Computed values

Calculations on the (001) surface of TlHfS2Cl (space group P21/m) (film 8.4 angstroms in thickness) with MACE-MPA-0 (machine-learned potential) yield a surface energy of 0.09 J/m².
With r2SCAN meta-GGA, we obtain for the (10-11) surface of MgFe6Ge4 (space group R-3m) (film 8.4 angstroms in thickness) a calculated band gap of 0.00 eV.